Calculated properties

| compound | symmetry | system | method | remark | [E(slab + n Cl) − E(slab) − (n/2) E(Cl2)]/n without ZPE [eV] |
|---|---|---|---|---|---|
| NiAl | Pm-3m | free-standing 0.61 nm thick (110) film, 3 atomic layers, with 8.6 Cl atoms/nm² adsorbed in an ordered layer on the top face | r²SCAN | not checked against measurements; the adsorbed atoms are so close that they probably repel and overlap | -1.78 |
| moly disilicide | I4/mmm | free-standing (001) slab, 0.78 nm thick,, 6 atomic layers, Si termination top and bottom, bulk-truncated d_12(Si–Mo) = 1.29 Å, ordered Cl adatoms (9.7 nm⁻²) on the top face only | PBEsol on rescaled r2SCAN geometries | not checked against measurements; the adsorbed atoms are so close that they probably repel and overlap | -2.06 |
| MoP | P-6m2 | free-standing 0.84 nm thick (10-10) film, 6 atomic layers, unlike faces with the top one P-terminated, with 9.7 Cl atoms/nm² adsorbed in an ordered layer on the top face | r²SCAN | not checked against measurements; the adsorbed atoms are so close that they probably repel and overlap | -1.23 |
| ruthenium monoaluminide | Pm-3m | free-standing (110) slab, 0.63 nm thick,, 3 atomic planes, ordered array of 7.9 Cl adatoms per nm² on the upper surface | PBEsol on rescaled r2SCAN geometries | not checked against measurements; the adsorbed atoms are so close that they probably repel and overlap | -2.00 |
| niobium monoarsenide | I4_1md | free-standing (001) slab, 0.59 nm thick,, asymmetric slab of 4 atomic layers, ordered Cl adlayer (8.3 atoms/nm²) on the Nb-terminated top surface | RPBE on rescaled r2SCAN geometries | not checked against measurements | -2.87 |
| RhAl | Pm-3m | free-standing 1.05 nm thick (110) film, 5 atomic layers, with 8 Cl atoms/nm² adsorbed in an ordered layer on the top face | PBEsol on rescaled r2SCAN geometries | not checked against measurements; the adsorbed atoms are so close that they probably repel and overlap | -1.81 |